DFT results

Task: estimate the DFT-HSE06 result for a magnesium interstitial in ordered Hf0.5Zr0.5O2 (space group Pc) (alloy with ordered site occupancies, in the most stable geometry found along its diffusion pathway) (remark: a rival form or path lies close; not checked against measurements).
Answer: minimum eigenvalue of the elastic dipole tensor P(q = +2), electron chemical potential at the VBM (positive for a defect that expands the host) 13.1 eV, elastic dipole P_mid (intermediate eigenvalue, positive for outward expansion of the crystal), charge +2, E_F = VBM 16.7 eV and maximum eigenvalue of the elastic dipole tensor P_ij for q = +2 and E_F = E_VBM (positive = expansive) 33.1 eV

Task: estimate the DFT-PBEsol result for interstitial Ga in Si2N2O (space group Cmc21) (in the lowest form on its migration path) (remark: not checked against measurements).
Answer: minimum eigenvalue of the elastic dipole tensor P(q = +1), electron chemical potential at the VBM (positive for a defect that expands the host) 3.2 eV, elastic dipole P_mid (intermediate eigenvalue, positive for outward expansion of the crystal), charge +1, E_F = VBM 3.6 eV and maximum eigenvalue of the elastic dipole tensor P_ij for q = +1 and E_F = E_VBM (positive = expansive) 8.4 eV

Task: estimate the DFT-r2SCAN result for N on Si's site next to interstitial O in diamond cubic Si (space group Fd-3m) (in its lowest form at each charge).
Answer: minimum eigenvalue of the elastic dipole tensor P(q = -1), electron chemical potential at the VBM (positive for a defect that expands the host) -17.9 eV, elastic dipole P_mid (intermediate eigenvalue, positive for outward expansion of the crystal), charge -1, E_F = VBM -7.3 eV and maximum eigenvalue of the elastic dipole tensor P_ij for q = -1 and E_F = E_VBM (positive = expansive) 7.2 eV

Q: What does DFT-PBEsol give for a helium interstitial in hafnium(IV) oxide (space group Pca21) (most stable configuration on the diffusion path) (remark: a rival form or path lies close; not checked against measurements)?
A: The lowest principal value of the force dipole tensor at defect charge q = 0 (positive when it dilates the crystal) is 4.1 eV, the intermediate principal elastic dipole component, charge 0 (sign convention: positive = expansive) is 5.9 eV and the elastic dipole tensor, max. principal value (q = 0, > 0 for expansion) is 7.7 eV.